DFT results

Calculations on YPd2Ga (P63/mmc) (at 9 GPa) with DFT-PBEsol yield a lowest ω_opt(Γ) (< 0 if imaginary) of 76.77 cm^-1.
Calculations on Ba2Zn2BiSbF2 (P4mm) with PET-MAD-S 1.6 (machine-learned potential) yield a lowest ω_opt(Γ) (< 0 if imaginary) of 49.24 cm^-1.
With PET-MAD-S 1.6 (machine-learned potential), we obtain for Sr2PdLiN (P4/mmm) a lowest ω_opt(Γ) (< 0 if imaginary) of 62.95 cm^-1.
With DFT-PBEsol, we obtain for LuNaO2 (P63/mmc, no. 194) ([1-100] axis strained uniaxially by -1%) a lowest ω_opt(Γ) (< 0 if imaginary) of 32.74 cm^-1, a mean high-frequency relative permittivity of 3.731 and a zero-frequency electronic refractive index (directional average) of 1.932.
Calculations on ordered ZrS0.5Se0.5Te (Pm, no. 6) with rVV10 yield a lowest ω_opt(Γ) (< 0 if imaginary) of 67.83 cm^-1.
With PET-OMat-S (machine-learned potential), we obtain for CuSiY (P4/nmm, no. 129) a lowest ω_opt(Γ) (< 0 if imaginary) of 113.2 cm^-1.
Calculations on Hf2CoN (Cmcm) (-1.6% uniaxial strain along [010]) with DFT-PBEsol yield a lowest ω_opt(Γ) (< 0 if imaginary) of 56.29 cm^-1.
With MACE-MPA-0 (machine-learned potential), we obtain for CaNiO6Ru (P312, no. 149) (using the BaRuNiO6 cell parameters) a lowest ω_opt(Γ) (< 0 if imaginary) of -124.0 cm^-1.
Calculations on BiNbO4 (I41/a) with SevenNet-0 (machine-learned potential) yield a lowest ω_opt(Γ) (< 0 if imaginary) of 59.57 cm^-1.
Calculations on AsBaFe2Sb (I4mm, no. 107) with PET-OMat-S (machine-learned potential) yield a lowest ω_opt(Γ) (< 0 if imaginary) of 86.61 cm^-1.
Calculations on CMgNiRh2 (P4/mmm, no. 123) (under biaxial strain of -0.8% in the (110) plane) with MACE-MPA-0 (machine-learned potential) yield a lowest ω_opt(Γ) (< 0 if imaginary) of 74.66 cm^-1.
Calculations on lead dioxide (I4/m, no. 87) ([110] axis strained uniaxially by -3%) with DFT-r2SCAN yield a lowest ω_opt(Γ) (< 0 if imaginary) of 46.74 cm^-1.
Calculations on silver aluminum telluride (Pmn21, no. 31) with DFT-r2SCAN yield a lowest ω_opt(Γ) (< 0 if imaginary) of 21.77 cm^-1.
With PET-OMat-S (machine-learned potential), we obtain for ordered In0.8Ga0.2P0.4Sb0.6 (R3m, no. 160) (under biaxial strain of +2.4% in the (0001) plane) a lowest ω_opt(Γ) (< 0 if imaginary) of 25.72 cm^-1.
Calculations on Cd3GaIn2P3Se3 (Cm, no. 8) with PET-OMat-S (machine-learned potential) yield a lowest ω_opt(Γ) (< 0 if imaginary) of 44.08 cm^-1.
Calculations on MgHgTe2 (I-42d) (at 1 GPa) with DFT-HSE06 yield a lowest ω_opt(Γ) (< 0 if imaginary) of 27.48 cm^-1.
With DFT-r2SCAN, we obtain for Br6Ca2InK (R3, no. 146) a lowest ω_opt(Γ) (< 0 if imaginary) of 34.59 cm^-1, a mean high-frequency relative permittivity of 3.183, a zero-frequency electronic refractive index (directional average) of 1.784 and a signed birefringence (n_ε − n_ω) of -0.028.
With PET-OMat-S (machine-learned potential), we obtain for CSiSn2 (P3m1, no. 156) a lowest ω_opt(Γ) (< 0 if imaginary) of 54.05 cm^-1.
With rev-vdW-DF2, we obtain for PtSSe (C2/m, no. 12) (under biaxial strain of +1.2% in the (100) plane) a lowest ω_opt(Γ) (< 0 if imaginary) of 95.34 cm^-1.
Calculations on AsGeLi (R-3m, no. 166) with rVV10 yield a lowest ω_opt(Γ) (< 0 if imaginary) of 51.83 cm^-1.
Calculations on Al3AsInN3 (Pm, no. 6) with SevenNet-0 (machine-learned potential) yield a lowest ω_opt(Γ) (< 0 if imaginary) of 73.16 cm^-1.
Calculations on MnFe2Co3 (P4/mmm) (+2.4% biaxial strain in the (110) plane, other dimensions held) with DFT-PBEsol yield a lowest ω_opt(Γ) (< 0 if imaginary) of 138.3 cm^-1.
With DFT-r2SCAN, we obtain for SrRh2As2 (I4/mmm) (+3.6% uniaxial strain along [001], other dimensions held) a lowest ω_opt(Γ) (< 0 if imaginary) of 82.75 cm^-1.
Calculations on RuSi2W (P-6m2, no. 187) with PET-OMAD-S (machine-learned potential) yield a lowest ω_opt(Γ) (< 0 if imaginary) of 167.3 cm^-1.
Calculations on delafossite copper indium oxide (shear strain of +1.2% between the [11-20] and [1-100] directions) with DFT-PBEsol yield a lowest ω_opt(Γ) (< 0 if imaginary) of 125.2 cm^-1.
With DFT-PBEsol, we obtain for BaKO6Ti2 (Fm-3m, no. 225) a lowest ω_opt(Γ) (< 0 if imaginary) of -111.7 cm^-1.
Calculations on Br2ILa (R-3m, no. 166) with r²SCAN+D3(BJ) yield a lowest ω_opt(Γ) (< 0 if imaginary) of 35.23 cm^-1.
With DFT-PBEsol, we obtain for YScZr (I4mm) a lowest ω_opt(Γ) (< 0 if imaginary) of 108.4 cm^-1.
Calculations on AgZr3 (I4/mmm, no. 139) (using the MgZr3 cell parameters) with PET-MAD-S 1.6 (machine-learned potential) yield a lowest ω_opt(Γ) (< 0 if imaginary) of 81.14 cm^-1.
With SevenNet-0 (machine-learned potential), we obtain for ordered In0.6Al0.4As0.2Sb0.8 (R3m, no. 160) ((10-10) biaxial strain, ε_∥ = +2%, ε_⊥ = 0) a lowest ω_opt(Γ) (< 0 if imaginary) of 25.70 cm^-1.
With DFT-r2SCAN, we obtain for FGeSr (R-3m, no. 166) a lowest ω_opt(Γ) (< 0 if imaginary) of 90.67 cm^-1.
Calculations on tetraarsenic pentasulfide (P21/m, no. 11) (at 2 GPa) with r²SCAN+D3(BJ) yield a lowest ω_opt(Γ) (< 0 if imaginary) of 37.72 cm^-1.